compound & space group & system & theory & remark & result \\
\hline
Mg-Zn compound Mg5Zn & R32 & Ga_{Zn}, sublattice concentration 1/8 & HISS & - & N(E) within ~0.4 eV of EF 0.283 states/eV per atom \\
Nb-W-Ir compound Nb6WIr & Amm2 & Sn_{Nb} (site 2 of 4), 16.7% Sn doping & HSE & - & N(E) within ~0.4 eV of EF 0.543 states/eV per atom \\
Co-In compound CoIn5 & I4/mcm & Cu_{Co}, sublattice concentration 1/4 & rMS-RPBEl & - & N(E) within ~0.4 eV of EF 0.450 states/eV per atom \\
Ru-Sn compound RuSn2 & I4/mcm & In_{Sn}, sublattice concentration 1/16 & optB88-vdW & - & N(E) within ~0.4 eV of EF 0.675 states/eV per atom \\
Ti3PtC2 (titanium platinum carbide) & P63/mmc & neutral V_{Ti} (3-fold site), 48-atom host supercell & GGA-PBEsol & - & N(E) within ~0.4 eV of EF 0.517 states/eV per atom \\
Ir-In compound Ir7In & Fm-3m & neutral V_{Ir} (next to 12 Ir), 32-atom host supercell & GGA-PBEsol & - & N(E) within ~0.4 eV of EF 0.803 states/eV per atom \\
Co3RhSb8 (cobalt rhodium antimonide) & P1 & - & r²SCAN & - & N(E) within ~0.4 eV of EF 0.212 states/eV per atom; enthalpy of mixing ΔH_mix from the P21/c end members RhSb2 and CoSb2 6.833 meV per atom \\
Fr2WF6 (francium tungsten fluoride) & Fm-3m & Nb_{W}, sublattice concentration 1/4 & GGA-PBEsol & - & N(E) within ~0.4 eV of EF 0.928 states/eV per atom \\
Sc-Pd-Zn compound Sc3Pd2Zn3 & P-62m & neutral V_{Sc}, 24-atom host supercell & r²SCAN & - & N(E) within ~0.4 eV of EF 0.607 states/eV per atom \\
TaWSe3Te & P3m1 & neutral Te_{W} (next to 6 Se), 36-atom host supercell & DFT-LDA & doubtful: the cells may differ in a second way, such as a distortion that only some of them made, so their differences needn't come from the stated change & N(E) within ~0.4 eV of EF 0.453 states/eV per atom \\
Cu2SiTe3 & Cm & neutral Si_{Te} (next to 2 Cu and 2 Si), 30-atom host supercell & AM05 & - & N(E) within ~0.4 eV of EF 0.290 states/eV per atom \\
Mn-Co-Sn compound Mn2CoSn & F-43m & Mo_{Mn} (next to 4 Co and 4 Mn), sublattice concentration 1/16 & GGA-PBEsol & doubtful: the cells may be in different spin or electronic states, so their differences needn't come from the stated change & N(E) within ~0.4 eV of EF 0.861 states/eV per atom; spin polarization near EF 39.27 %; total spin magnetic moment of the cell 23.06 μB; largest local magnetic moment (spin contribution) 3.060 μB \\